{"formula": "Bi7O5F11", "sg": "C2", "case": "(100) surface, ending in F over BiF, from the bulk band edges", "xc": "r²SCAN", "CBM depth below vacuum [eV]": 2.6}
{"formula": "Ba2Zn3As2O2(101) surface", "sg": "I4/mmm", "case": "terminated by half a plane of ZnO over As, from the bulk band edges", "xc": "HSE06", "CBM depth below vacuum [eV]": 3.2}
{"formula": "Ba2As2S5(210) surface", "sg": "Pca21", "case": "terminated by Ba (out of Ba4S2) over S, S (out of AsS3), half a plane of S, AsS2 (out of AsS3), AsS2, Ba3S2 (out of Ba4S2) and As, from the bulk band edges", "xc": "r2SCAN+rVV10", "CBM depth below vacuum [eV]": 3.2}
{"formula": "ordered inverse spinel magnesium gallium oxide(110) surface", "sg": "P4122", "case": "terminated by half a plane of Ga over MgGaO4, from the bulk band edges", "xc": "HSE06", "CBM depth below vacuum [eV]": 2.6}